Calculated properties

Formula, Symmetry, System, Functional, Remark, Result, measured
hexagonal Zr2NiAsP, P6_3/mmc, "neutral antisite phosphorus on the arsenic sublattice (PAs), 30-atom supercell, elemental reference states", PBEsol, -, formation energy E_f -0.7 eV, -
tetragonal Ni4Zn3Ge(100) surface, I4/mmm, 5.7 Å thick layer, HISS, -, workfunction 4.7 eV, -
La3Ni3Ge2, Cmcm, "(001) surface, 7.9 Å film", r²SCAN+rVV10, -, surface energy γ 1.4 J m⁻², -
scheelite-type barium molybdate(VI), -, "substitutional germanium impurity at the oxygen site (GeO), 1 out of 16", HLE17, -, calculated largest spacing between adjacent energy levels near the Fermi level 1.860 eV; calculated HOMO-LUMO energy gap ΔEHL 0.816 eV, "undoped BaMoO4 (scheelite, I41/a): optical gap 4.5 eV (powder, ball-milled 5 h at 500 rpm, crystallite size 24 nm, UV-Vis absorption)"
trigonal Ti2Ni3CuAl2, P3m1, "substitutional palladium impurity at the nickel site (PdNi) (next to 3 Al, 1 Cu, 3 Ni and 4 Ti), 1 out of 12", r²SCAN, -, "cell parameter a 4.036 Å; lattice constant c 7.621 Å; ⟨dNN⟩ (dopant site, 11-fold coordination) 2.615 Å; ΔV_atom/V_atom 1.385 %", -
tetragonal ordered Zr0.5Ti0.5FeIrAl, P-4m2, "neutral antisite iridium on the aluminum sublattice (IrAl) (site 1 of 2), cell size N_atoms = 32", PBEsol, -, total spin magnetic moment of the cell 1.968 μ_B; largest single-site spin moment (m_max) 0.539 μ_B, -
monoclinic lithium hydroselenide (LiHSe), Cc, -, HSE06, -, calculated largest spacing between adjacent energy levels near the Fermi level 3.837 eV; calculated HOMO-LUMO energy gap ΔEHL 3.837 eV, -
trigonal SrAu2Ga2Sn(11-20) surface, P-3m1, 9.0 Å thick layer, v2-sregTM, -, N(E) within ~0.2 eV of EF 0.407 states/eV per atom, -
PtGaSi, P4/nmm, "(100) surface, 10.2 Å film", MACE-MPA-0 (machine-learned potential), -, surface energy γ 0.9 J m⁻², -
Cd3Zn3S2Se4, Pm, -, HSE06, -, calculated HOMO-LUMO energy gap ΔEHL 1.756 eV, -
hexagonal TaCrB4(11-20) surface, P6/mmm, 7.6 Å thick layer, HSE06, doubtful: the result may owe much to the strain of another method's geometry, magnetization M 0.3 μB per atom, -
Pd2Cu13, P-1, "neutral Cu vacancy (site 4 of 7), 30-atom cell", optB88-vdW, -, N(E) within ~0.4 eV of EF 0.304 states/eV per atom, -
Au3Sb, Pmmn, -, HSE06, -, N(E) within ~0.4 eV of EF 0.279 states/eV per atom, -
monoclinic Ge3Si4C3, Cm, "neutral silicon vacancy defect (VSi) (next to 2 C), 30-atom supercell, elemental reference states", SevenNet-l3i5 (machine-learned potential), doubtful: a label or description may not fit the structure that was computed, formation energy E_f -0.1 eV, -
tetragonal ZrIrSb, P-42m, -, PET-OMat-S (machine-learned potential), -, arithmetic mean of the Voigt and Reuss shear moduli 60.98 GPa; E_Hill 159.4 GPa; elastic constant C11 222.8 GPa; elastic constant C12 90.77 GPa; elastic constant C13 96.46 GPa; elastic constant C33 224.3 GPa, -
orthorhombic RbKAlF5, Pmmm, "neutral aluminum vacancy defect (VAl), 32-atom supercell, elemental reference states", MACE-MPA-0 (machine-learned potential), -, formation energy E_f 14.6 eV, -